At the HSE06 hybrid DFT level, Ge_Al–N_O in α-Al₂O₃ (charge -1, spin 1/2, about C1 symmetry, nucleus: O with 3 Al at 1.81 to 1.94 Å and 1 Ge at 2.20 Å, 2.2 Å from the atom with the most spin) (remark: this charge is never the stable one) shows an isotropic part of the ¹⁷O hyperfine tensor of -47.1 MHz, an axial component of the ¹⁷O hyperfine tensor, (A∥ − A_iso)/2 of -8.48 MHz, a nuclear quadrupole coupling constant of ¹⁷O of 2.14 MHz, an asymmetry parameter of the electric-field-gradient (EFG) tensor of 0.49, a spin density integrated over the atom's Voronoi cell of 0.054 electrons and an integrated s spin density inside the atomic PAW sphere of 0.005 electrons.

At the HSE06 hybrid DFT level, Al_Hf–S_O in monoclinic HfO₂ (charge 0, spin 1/2, on the O site with 3 Hf at a mean 2.08 Å, about C1 symmetry, nucleus: O with 3 Hf at 2.05 to 2.14 Å, 2.67 Å from the atom with the most spin) (remark: this charge is never the stable one) shows an isotropic part of the ¹⁷O hyperfine tensor of -9.46 MHz, an axial component of the ¹⁷O hyperfine tensor, (A∥ − A_iso)/2 of -7.07 MHz, a nuclear quadrupole coupling constant of ¹⁷O of 2.25 MHz, an asymmetry parameter of the electric-field-gradient (EFG) tensor of 0.21, a spin density integrated over the atom's Voronoi cell of 0.042 electrons and an integrated s spin density inside the atomic PAW sphere of 0.001 electrons.

At the DD-PBE0 on HSE06 geometries level, La_Zr in baddeleyite (ZrO₂) (charge +2, spin 3/2, about C1 symmetry, nucleus: O with 3 Zr at 2.09 to 2.27 Å and 1 O at 2.31 Å, 8.04 Å from the atom with the most spin) (remark: a lower, rearranged state exists) shows an isotropic part of the ¹⁷O hyperfine tensor of -16.8 MHz, an axial component of the ¹⁷O hyperfine tensor, (A∥ − A_iso)/2 of -22.3 MHz, a nuclear quadrupole coupling constant of ¹⁷O of -6.99 MHz and a spin density integrated over the atom's Voronoi cell of 0.424 electrons.

According to PBEsol on HSE06 geometries, Sr on Hf's site next to Y on Hf's site in HfZrO4 in Pc (polar orthorhombic phase, Hf and Zr in alternate (001) planes, charge 0, spin 1/2, about C1 symmetry, nucleus: O with 2 Zr at 2.07 to 2.08 Å, 1 Y at 2.25 Å and 1 Sr at 2.86 Å, 2.63 Å from the atom with the most spin) (remark: a lower, rearranged state exists) has an isotropic part of the ¹⁷O hyperfine tensor of -9.18 MHz, an axial component of the ¹⁷O hyperfine tensor, (A∥ − A_iso)/2 of -12.2 MHz, a nuclear quadrupole coupling constant of ¹⁷O of 1.18 MHz and a spin density integrated over the atom's Voronoi cell of 0.078 electrons.